{"compound": "hydroxylated α-cristobalite SiO2(101) (single silanols, 4.9 OH/nm²)", "system": "band of the symmetric N-C stretch of CH3 bonded to N (mixed with the torsion of OH bonded to Si; the lower in wavenumber of 2 such; one mode per cell) at the reacting site after the step O-SiMe3* + SiH(NMe2)3 → O-SiH(NMe2)2* + SiMe3(NMe2) (earlier: SiMe3(NMe2) binds at O-H and loses NMe2 as HNMe2), 1.6 nm² per periodic cell", "method": "PBEsol", "remark": "such values missed their lab check in r2SCAN+rVV10; the product may have lower forms", "harmonic wavenumber [cm-1]": 940}
{"compound": "β-Si3N4(0001) covered with NH2 (6.0 nm⁻²) and NH (6.0 nm⁻²)", "system": "band of the wag of NH2 bonded to Hf and Si (one mode per cell) at the reacting site before the step N-Hf(NH2)(NMe2)2* + NH3 → N-Hf(NH2)2(NMe2)* + HNMe2 (earlier: Hf(NMe2)4 binds at N-H and loses NMe2 as HNMe2, then NH3 replaces the grafted group's NMe2 with NH2, releasing HNMe2), 1.5 nm² per periodic cell", "method": "rev-vdW-DF2", "remark": "such values missed their lab check in r2SCAN+rVV10", "harmonic wavenumber [cm-1]": 801}
{"compound": "Si(100)-(2×1)-H phase with all dimers doubly occupied as H–Si–Si–H", "system": "band of the bend of CH bonded to two C and Si (mixed with the bend of CH bonded to two C; C-C stretch of CH bonded to two C; the 3rd highest in wavenumber of 3 such; one mode per cell) at the reacting site after the step Si-H* + CoCp2 → Si-C5H5* + CoH(C5H5), 1.2 nm² per periodic cell", "method": "r²SCAN+rVV10", "remark": "the product may have lower forms", "harmonic wavenumber [cm-1]": 957}
{"compound": "hydroxylated monoclinic HfO2(001) (bridging OH density 7.6 nm⁻²)", "system": "band of the O-H stretch of OH bonded to three Hf (one mode per cell) at the reacting site before the step O-H* + O-HfCl3* → (O)2HfCl2* + HCl (earlier: HfCl4 binds at O-H and loses Cl as HCl; one surface proton had also moved), 1.1 nm² per periodic cell", "method": "PBEsol", "remark": "such values missed their lab check in r2SCAN+rVV10", "harmonic wavenumber [cm-1]": 3496}